DFT results

compound, space group, functional, remark, ε_s, experiment
orthorhombic MgZnF₄, Cmmm, DFT (PBE), -, 6.6, -
monoclinic Na₂LiSc₃N₃Cl₃, Cm, DFT (PBEsol), -, 12.5, -
tetragonal BaSrTiSnO₆, I-4, DFT (PBEsol), -, 45.3, -
K4Br3Cl, Im-3m, DFT (PBEsol), -, 10.6, -
Na3InCo2O6, C2/m, DFT (PBEsol), doubtful, 12.1, -
rhombohedral ZnCdSn₂O₆, R3, DFT (PBEsol), doubtful, 13.8, -
cubic Zn₄Te₃Se, P-43m, DFT (PBEsol), doubtful, 11.5, -
tetragonal K₂MgH₂F₂, I4/mmm, DFT (PBEsol), -, 7.0, -
trigonal MgZnSe₂, P3m1, DFT (PBEsol), -, 8.8, -
orthorhombic Al₄PAs₃, Pmm2, DFT (PBE), -, 11.3, -
Y2O2Te, I4/mmm, DFT (PBEsol), -, 22.3, -
monoclinic InAlGaN₃, Cc, DFT (PBEsol), -, 10.9, -
monoclinic Na₂BiSbO₄, C2, DFT (PBE), doubtful, 18.6, -
rhombohedral MgZnHfSnO₆, R3, DFT (PBEsol), -, 17.0, -
ScIn2Al3N6, Cm, DFT (PBE), -, 11.3, -
Ti2SiGeO8, Immm, DFT (PBEsol), doubtful: two programs disagree under PBEsol, 74.0, -
Ba3Zr2TiO9, P-3m1, DFT (PBE), -, 158.1, -
trigonal Zn₂PI, P3m1, DFT (PBEsol), doubtful, 11.5, -
tetragonal Sr₂TiPbO₆, P4mm, DFT (PBE), -, 30.5, -
tetragonal HfTiO₄, I4₁/a, DFT (PBE), -, 29.2, "HfTiO4 (Pbcn): static permittivity = 33.3 (ceramic, quenched (high) form)"
orthorhombic BiOBr, Pnma, r2SCAN meta-GGA, -, 25.1, -
CaZnC2O6, R-3, PBE+U, -, 10.3, -
antifluorite Na2Se, Fm-3m, DFT (PBEsol), -, 7.2, -
Na5Cl3Br2, C2/m, DFT (PBEsol), -, 6.4, -